{"formula": "Ta5Ru", "sg": "P4/mmm", "xc": "HSE06", "D(E) averaged from about 0.4 eV below to about 0.4 eV above E_F [states/eV per atom]": 0.583}
{"formula": "SnAl4O7", "sg": "Pmn21", "case": "Bi substitutional on Sn, 1 in every 4 substituted", "xc": "vdW-DF-cx", "remark": "doubtful: it includes the strain energy of another functional's geometry", "energy of substitution [eV]": 1.88}
{"formula": "ZrMo3C2N2", "sg": "C2/m", "case": "(010) surface, 5.9 Å film", "xc": "r2SCAN+SOC", "remark": "doubtful: it includes the strain energy of another functional's geometry", "γ_surf [J/m^2]": 2.44}
{"formula": "Hf3Si", "sg": "I-4", "xc": "PBEsol", "D(E) averaged from about 0.4 eV below to about 0.4 eV above E_F [states/eV per atom]": 0.869}
{"formula": "SrSeO4", "sg": "P21/c", "xc": "HSE06", "heat of formation [eV atom⁻¹]": -1.74, "measured": "formation enthalpy = -1143 kJ/mol (298 K)"}
{"formula": "U2N2Te", "sg": "I4/mmm", "case": "(101) surface, 11.0 Å film", "xc": "HSE06", "net magnetization [μB per atom]": 0.80}
{"formula": "Mg2GeO4", "sg": "Pbam", "case": "(010) surface, 13.5 Å film", "xc": "MACE-MPA-0+D3(BJ) (machine-learned potential)", "γ_surf [J/m^2]": 1.62}
{"formula": "L21 ZrRu2Sn", "case": "In substitutional on Sn, 1 in every 8 substituted", "xc": "HSE06", "energy of substitution [eV]": 0.74}
{"formula": "Ba2MgSO6", "sg": "Fm-3m", "case": "(110) slab, 5.5 Å thick film", "xc": "HSE06@PBE", "calculated band gap [eV]": 3.15}
{"formula": "Ga3N2P", "sg": "P3m1", "case": "Si substitutional on Ga (next to 1 N), 1 in every 12 substituted", "xc": "PBEsol", "energy of substitution [eV]": -0.25}
{"formula": "InBi", "sg": "I4/m", "case": "(100) surface, 12.0 Å film", "xc": "LDA", "D(E) averaged from about 0.2 eV below to about 0.2 eV above E_F [states/eV per atom]": 0.562}
{"formula": "LaPd8In2", "sg": "P-1", "case": "Au substitutional on Pd (site 4 of 4), 1 in every 24 substituted", "xc": "MS0", "D(E) averaged from about 0.4 eV below to about 0.4 eV above E_F [states/eV per atom]": 0.434}
{"formula": "RhPt2Al3", "sg": "P4/mmm", "case": "(110) slab, 8.2 Å thick film", "xc": "r2SCAN", "average nearest-neighbor distance [Å]": 2.575, "film thickness measured between the outermost atomic centers [Å]": 6.404, "minimum interatomic distance [Å]": 2.496}
{"formula": "AgGa3Al", "sg": "P63mc", "case": "(10-10) slab, 10.2 Å thick film", "xc": "WC", "remark": "doubtful: it includes the strain energy of another functional's geometry", "γ_surf [J/m^2]": 0.80}
{"formula": "Zr3ScIr6In4", "sg": "Pm", "xc": "PBEsol", "heat of formation [eV atom⁻¹]": -0.60}
{"formula": "Li2ZrO3", "sg": "Cmmm", "case": "(010) slab, 19.0 Å thick film", "xc": "r2SCAN", "electron affinity (EA) [eV]": 2.10}